Simulation summary

## trigonal gallium tin oxide (GaSnO2) [P-3, trigonal]
r2SCAN+rVV10 results
volume: 16.3 Å³/atom

## Ca2RuH6 [Fm-3m]
r²SCAN results
volume: 10.3 Å³/atom

## monoclinic copper bismuth oxide (Cu4Bi2O) [P2_1, monoclinic]
r2SCAN+rVV10 results
volume: 18.0 Å³/atom

## triclinic titanium copper silicide (TiCu3Si3) [P-1, triclinic]
r²SCAN results
volume: 12.9 Å³/atom

## triclinic palladium hafnium oxide (PdHf2O5) [P-1, triclinic], ISPIN = 1
r²SCAN results
volume: 11.8 Å³/atom

## monoclinic CBi2 [P2/m, monoclinic]
HSE06+D3 results
volume: 25.3 Å³/atom

## orthorhombic lanthanum niobium vanadium selenide (LaNbV2Se5) [Cmcm, orthorhombic]
r2SCAN+rVV10 results
volume: 21.9 Å³/atom

## hexagonal gallium germanide (Ga4Ge3) [P6_3/m, hexagonal]
r²SCAN results
volume: 27.3 Å³/atom

## hexagonal Y-Co-Cu compound YCo4Cu [P-6m2, hexagonal]
r²SCAN results
volume: 13.8 Å³/atom

## tetragonal lanthanum cobalt antimonide (La2CoSb4) [P-4m2, tetragonal]
r²SCAN results
volume: 28.1 Å³/atom

## Ba2Ti3Sb4 [Ibam]
r²SCAN results
volume: 31.4 Å³/atom

## orthorhombic titanium silver germanide (Ti3Ag2Ge3) [Cmcm, orthorhombic]
r²SCAN results
volume: 16.5 Å³/atom